First-principles data

Ti2CoAl in I4/mmm was studied in DFT (r2SCAN), where its N(E<sub>F</sub>) equals 0.64 per eV per atom.

barium iridium germanide (Ba<sub>2</sub>IrGe) in Cm, no. 8 was studied in r2SCAN+rVV10, where its N(E<sub>F</sub>) equals 0.80 per eV per atom.

the Sr-La-Rh compound Sr<sub>2</sub>LaRh in P4/nmm, no. 129 was studied in DFT (r2SCAN), where its N(E<sub>F</sub>) equals 0.56 per eV per atom.

Within DFT (r2SCAN), the Ca-Ag compound Ca<sub>4</sub>Ag in I-42d, no. 122 is found to have a N(E<sub>F</sub>) of 0.78 per eV per atom.

Within DFT (r2SCAN), Na<sub>2</sub>Ti<sub>2</sub>Sb<sub>2</sub>O in I4/mmm, no. 139 is found to have a N(E<sub>F</sub>) of 0.049 per eV per atom.

BaSrAg in C2/m was studied in DFT (r2SCAN), where its N(E<sub>F</sub>) equals 0.83 per eV per atom.

Within DFT (r2SCAN), Sr4ZnAl in P4/mmm is found to have a N(E<sub>F</sub>) of 0.55 per eV per atom.

Within r2SCAN+rVV10, barium palladium nitride (Ba<sub>4</sub>PdN) in C2/m, no. 12 is found to have a N(E<sub>F</sub>) of 0.46 per eV per atom.